[r2SCAN+U] LiNiSi2O6 (P21/c): computed direct band gap = 0.23 eV
[the study of a molecule's splitting in DFT (r2SCAN, on a path from the gas that only a learned potential relaxed)] orthorhombic Na2Yb9Sn3O4 (Cmmm, No. 65), (010) slab (remark: on (010)): kinetic barrier to dissociative adsorption of NH3 gas with the r2SCAN meta-GGA = 0.00 eV
[r2SCAN] hexagonal HfTiW2C4 (P63mc, No. 186): ρ_calc = 12.42 g/cc, energy relative to competing phases = 45 meV per atom, atomization energy per atom = 7.76 eV atom⁻¹, density of states at the Fermi energy = 0.10 per eV per atom
[r2SCAN] ScZr7Ni4Pd4Sn8 (Imm2): computed band gap = 0.0 eV
[r2SCAN (on a learned potential's structures, which DFT didn't relax again where its forces were small, with any size correction from that potential's own relaxations)] 4H-barium metagermanate, ion: Cu, by: interstitial, directions: 1: diffusion barrier of interstitial copper along the most favourable path = 2.70 eV
[HSE06] tetragonal KSr2Cr4P4 (P4/nmm, No. 129): computed band gap = 0.0 eV
[r2SCAN] monoclinic GeSi2O6 (C2/c, No. 15): ρ_calc = 3.82 g/cc, energy relative to competing phases = 75 meV per atom, atomization energy per atom = 5.88 eV atom⁻¹
[r2SCAN] tetragonal MoOsAlSi2 (I4mm, No. 107): magnetization M = 0.0 Bohr magnetons per atom